{"formula": "bare NiSi(010), in the setting Pnma, whose b is the shortest axis versus amorphous SiO2 with 4.1 OH per nm²", "case": "initial uptake of tetrakis(ethylmethylamido)hafnium with no inhibitor, precursor at 10 Pa", "xc": "transition-state theory on rev-vdW-DF2//r2SCAN+rVV10 (no better than guessing on published processes)", "remark": "this method missed its lab check on sticking probabilities; first steps on ideal surfaces, not a film's selectivity; one patch of a glass that a learned potential made; the slab has a lower form; this approach missed its lab check on selectivity; uptake on NiSi(010) may be too high; uptake on SiO2 may be too high", "log10 of the uptake rate on NiSi(010) over that on SiO2 (150 °C)": 0.0, "log10 of the uptake rate on NiSi(010) over that on SiO2 (250 °C)": 0.0, "log10 of the uptake rate on NiSi(010) over that on SiO2 (350 °C)": -0.7}